Simulation summary

crystal, symmetry, functional, remark, ΔE_mix vs. P63/mmc LaPdAs and P63/mmc SrPdAs [meV atom⁻¹]
SrLaPd2As2, Imm2, r2SCAN meta-GGA, doubtful, -10.28